| Compound | Space group | System | Functional | Remark | Strain perpendicular to the (11-20) plane [%] |
|---|---|---|---|---|---|
| GaInAsSb | P3m1 | -0.75% biaxial strain in the (11-20) plane | r2SCAN | - | 0.540 |
| 8H-ZnS | - | (11-20) in-plane biaxial strain of -0.8% | r2SCAN | - | 0.673 |
| NiSrF₆ | #166 | (11-20) in-plane biaxial strain of -4.5% | r2SCAN | - | 4.407 |
| Zn₃Hg₂SSe₄ | #160 | (11-20) in-plane biaxial strain of +2.4% | r2SCAN | - | -1.994 |
| wurtzite CdSe | - | (11-20) in-plane biaxial strain of +1.6% | r2SCAN | - | -1.720 |
| MAX-phase GaNb₂C | - | (11-20) in-plane biaxial strain of -1.2% | r2SCAN | - | 0.942 |
| GaPt₂Hf | #194 | (11-20) in-plane biaxial strain of +1.5% | r2SCAN | - | -1.450 |
| GaIn₅P₅As | #156 | (11-20) in-plane biaxial strain of -1% | r2SCAN | - | 0.705 |
| InAgSe₂ | #166 | (11-20) in-plane biaxial strain of +1.5% | r2SCAN | - | -1.206 |
| wurtzite BeO | - | (11-20) in-plane biaxial strain of -1.5% | r2SCAN | - | 0.753 |
| wurtzite CdTe | P63mc | +3% biaxial strain in the (11-20) plane | HSE06 | - | -2.569 |
| InKO₂ | #194 | (11-20) in-plane biaxial strain of -1% | r2SCAN | - | 0.664 |
| ZnGeO₃ ilmenite | - | (11-20) in-plane biaxial strain of +3% | r2SCAN | doubtful: two programs disagree under PBEsol | -1.817 |
| ZnGaInO₄ | #160 | (11-20) in-plane biaxial strain of -1% | r2SCAN | - | 1.083 |
| ZrMgTeO₆ | #149 | (11-20) in-plane biaxial strain of +3% | HSE06 | - | -2.202 |
| KPtO6I | P312 | +1.5% biaxial strain in the (11-20) plane | r2SCAN | - | -0.942 |
| ZnBaBO₃F | #174 | (11-20) in-plane biaxial strain of +1% | r2SCAN | - | -0.881 |
| Rb2LiAlF6 | P-3m1 | -3% biaxial strain in the (11-20) plane | HSE06 | - | 1.521 |
| Sr₂RaSe₃ | #164 | (11-20) in-plane biaxial strain of -1% | r2SCAN | - | 0.713 |
| GaAl2As3 | P3m1 | +2.4% biaxial strain in the (11-20) plane | PBEsol | - | -1.331 |
| NaLiCdO2 | P3m1 | -1.5% biaxial strain in the (11-20) plane | r2SCAN | - | 1.153 |
| SnAuBa | #194 | (11-20) in-plane biaxial strain of +1.5% | r2SCAN | - | -1.672 |
| Co₃N | #182 | (11-20) in-plane biaxial strain of -0.75% | PBEsol | - | 0.759 |
| Ge₂Sn₄Se₅Te | #156 | (11-20) in-plane biaxial strain of -1% | r2SCAN | - | 0.545 |